DFT results

PBE0-D3(BJ) predicts that the gas-phase reaction TiCl3(NH2) → TiCl2(NH2) + Cl has a bond dissociation enthalpy at 298 K of 383.3 kJ mol⁻¹ and an entropy of reaction at 298 K and 1 bar of 127 J/(mol K). ωB97M(2)//PBE0-D3(BJ) predicts that the gas-phase reaction GaH2Cl → GaH2 + Cl (remark: not checked against measurements) has a bond dissociation enthalpy at 298 K of 446.4 kJ mol⁻¹. r2SCAN-D4//PBE0-D3(BJ) predicts that the gas-phase reaction MoO2(OH)2 → MoO2(OH) + OH (remark: not checked against measurements) has a bond dissociation enthalpy at 298 K of 458.0 kJ mol⁻¹. ωB97M(2)//PBE0-D3(BJ) gives the gas-phase reaction AuMe3(OH2) → AuMe3 + H2O (remark: this method missed its lab check) a bond dissociation enthalpy at 298 K of 67.0 kJ mol⁻¹. ωB97M-V//PBE0-D3(BJ) predicts that the gas-phase reaction GaMe2(SiH3) → GaMe(SiH3) + Me (remark: not checked against measurements) has a bond dissociation enthalpy at 298 K of 307.6 kJ mol⁻¹, a reaction Gibbs energy, Δ_rG, at T = 298 K and p = 1 bar of 264 kJ mol⁻¹, a reaction Gibbs energy, Δ_rG, at T = 500 K and p = 1 bar of 233 kJ mol⁻¹ and a reaction Gibbs energy, Δ_rG, at T = 700 K and p = 1 bar of 202 kJ mol⁻¹. CCSD(T)//PBE0-D3(BJ) predicts that the gas-phase reaction LaCl2(NEt2) → LaCl2 + NEt2 (remark: not checked against measurements) has a bond dissociation enthalpy at 298 K of 368.6 kJ mol⁻¹. ωB97M-V//PBE0-D3(BJ) predicts that the gas-phase reaction ReO3(OMe) → ReO3 + OMe (remark: not checked against measurements) has a bond dissociation enthalpy at 298 K of 385.1 kJ mol⁻¹, a reaction Gibbs energy, Δ_rG, at T = 298 K and p = 1 bar of 335 kJ mol⁻¹, a reaction Gibbs energy, Δ_rG, at T = 500 K and p = 1 bar of 300 kJ mol⁻¹ and a reaction Gibbs energy, Δ_rG, at T = 700 K and p = 1 bar of 265 kJ mol⁻¹. ωB97M(2)//PBE0-D3(BJ) predicts that the gas-phase reaction Ti(GeH3)Cl3 → TiCl3 + GeH3 (remark: not checked against measurements) has a bond dissociation enthalpy at 298 K of 166.6 kJ mol⁻¹. r2SCAN-D4//PBE0-D3(BJ) gives the gas-phase reaction Rh(C5Me5)(cod) → Rh(C5Me5) + cod (cod: 1,5-cyclooctadiene) (remark: not checked against measurements) a bond dissociation enthalpy at 298 K of 395.2 kJ mol⁻¹. ωB97M(2)//PBE0-D3(BJ) gives the gas-phase reaction Zr(OH)(OMe)3 → Zr(OH)(OMe)2 + OMe (remark: not checked against measurements) a bond dissociation enthalpy at 298 K of 468.1 kJ mol⁻¹. CCSD(T)//PBE0-D3(BJ) gives the gas-phase reaction GaH2(OEt) → GaH2 + OEt (remark: not checked against measurements) a bond dissociation enthalpy at 298 K of 405.1 kJ mol⁻¹. ωB97M(2)//PBE0-D3(BJ) predicts that the gas-phase reaction ScCl2(NH2) → ScCl2 + NH2 (remark: not checked against measurements) has a bond dissociation enthalpy at 298 K of 426.1 kJ mol⁻¹. ωB97M(2)//PBE0-D3(BJ) predicts that the gas-phase reaction SiH2(PMe3) → SiH2 + PMe3 (remark: not checked against measurements) has a bond dissociation enthalpy at 298 K of 160.2 kJ mol⁻¹. CCSD(T)//PBE0-D3(BJ) gives the gas-phase reaction BCl(NMe2)2 → BCl(NMe2) + NMe2 (remark: not checked against measurements) a bond dissociation enthalpy at 298 K of 465.0 kJ mol⁻¹. ωB97M(2)//PBE0-D3(BJ) predicts that the gas-phase reaction SnMe3(hmds) → SnMe3 + hmds (hmds: bis(trimethylsilyl)amido) (remark: not checked against measurements) has a bond dissociation enthalpy at 298 K of 358.4 kJ mol⁻¹. CCSD(T)//PBE0-D3(BJ) gives the gas-phase reaction Si2H6 → SiH3 + SiH3 a bond dissociation enthalpy at 298 K of 317.1 kJ mol⁻¹. ωB97M-V//PBE0-D3(BJ) gives the gas-phase reaction ZnMe(SH) → ZnMe + SH (remark: not checked against measurements) a bond dissociation enthalpy at 298 K of 363.3 kJ mol⁻¹, a reaction Gibbs energy, Δ_rG, at T = 298 K and p = 1 bar of 326 kJ mol⁻¹, a reaction Gibbs energy, Δ_rG, at T = 500 K and p = 1 bar of 300 kJ mol⁻¹ and a reaction Gibbs energy, Δ_rG, at T = 700 K and p = 1 bar of 273 kJ mol⁻¹. PBE0-D3(BJ) gives the gas-phase reaction HfEt(OMe)3 → HfEt(OMe)2 + OMe (remark: not checked against measurements) a bond dissociation enthalpy at 298 K of 490.7 kJ mol⁻¹ and an entropy of reaction at 298 K and 1 bar of 182 J/(mol K). PBE0-D3(BJ) predicts that the gas-phase reaction ZnH(NMe2) → Zn(NMe2) + H has a bond dissociation enthalpy at 298 K of 325.5 kJ mol⁻¹ and an entropy of reaction at 298 K and 1 bar of 118 J/(mol K). ωB97M-V//PBE0-D3(BJ) in PySCF predicts that the gas-phase reaction Cu(hfac) → Cu + hfac (hfac: hexafluoroacetylacetonato) (remark: not checked against measurements) has a bond dissociation enthalpy at 298 K of 369.4 kJ mol⁻¹. PBE0-D3(BJ) gives the gas-phase reaction Zr(NMe2)3(acac) → Zr(NMe2)3 + acac (acac: acetylacetonato) (remark: not checked against measurements) a bond dissociation enthalpy at 298 K of 489.3 kJ mol⁻¹ and an entropy of reaction at 298 K and 1 bar of 219 J/(mol K). ωB97M-V//PBE0-D3(BJ) gives the gas-phase reaction SeH(OH) → SeH + OH (remark: not checked against measurements) a bond dissociation enthalpy at 298 K of 253.9 kJ mol⁻¹, a reaction Gibbs energy, Δ_rG, at T = 298 K and p = 1 bar of 216 kJ mol⁻¹, a reaction Gibbs energy, Δ_rG, at T = 500 K and p = 1 bar of 191 kJ mol⁻¹ and a reaction Gibbs energy, Δ_rG, at T = 700 K and p = 1 bar of 164 kJ mol⁻¹. r2SCAN-D4//PBE0-D3(BJ) gives the gas-phase reaction MnCp(CO)2(thf) → MnCp(CO)2 + THF (thf: tetrahydrofuran) (remark: this method missed its lab check; a ground state's spin is unsure) a bond dissociation enthalpy at 298 K of 91.8 kJ mol⁻¹. ωB97M(2)//PBE0-D3(BJ) gives the gas-phase reaction Ta(NtBu)F3 → Ta(NtBu)F2 + F a bond dissociation enthalpy at 298 K of 620.0 kJ mol⁻¹.